DFT results

According to rVV10, C4H6S2 (P21/c) has a calculated band gap of 1.5 eV. At the DFT (r2SCAN) level, wolframite-type MnMoO4 shows a lattice constant a of 4.757 Å, a lattice constant b of 5.731 Å, a lattice constant c of 4.955 Å, a density of 5.283 g/cm³, a mean distance to the nearest neighbour of 1.874 Å and a β of the conventional cell of 90.58 °. Experiment gives MnMoO4 (α, C2/m) a density of 4.05 g/cm³ (297 K, pycnometry). At the SG4 level, monoclinic ordered InSb0.6As0.4 (C2) shows a volume of 32 Å³ per atom. According to sX-LDA, tetragonal NpF4 (I41/amd) has a largest spin moment on one atom of 3.082 μB. At the LDA+SOC level, L12 TiCo3 (biaxially strained by +3% in the (110) plane) shows a net magnetic moment of 0.5 μB per atom. At the DFT (LDA) level, MgPbSnSe3 (P3m1) (on the lattice of MgPbSnS3) shows a density of states within about 0.2 eV of the Fermi level of 0.062 states/eV per atom. At the CHGNet 0.3.0 (machine-learned potential) level, MnPd4Pt (C2/m) shows a volume of 15 Å³ per atom. According to DFT (r2SCAN), alpha-SrSiO3 (C2/c) (+2.4% uniaxial strain along [010], other dimensions held) has a mean electron effective mass of 0.47 electron masses. According to HSE12s+SOC, SiCl2F3At (Cmce) (at 0.5 GPa) has a calculated smallest direct gap of 3.409 eV and a hole mass (harmonic mean over directions) of 1.362 m_e. According to PET-OMat-S (machine-learned potential), tetragonal Ti4WMn5 (P4/mmm) has a formation energy of -0.3 eV per atom. At the DFT (r2SCAN) level, rhombohedral Ni7Co (R-3m) shows a net magnetic moment of 0.8 μB per atom. According to rev-vdW-DF2, monoclinic NbSn2Se6 (C2/m) (at p = 2 GPa) has a density of states within about 0.2 eV of the Fermi level of 0.303 states/eV per atom.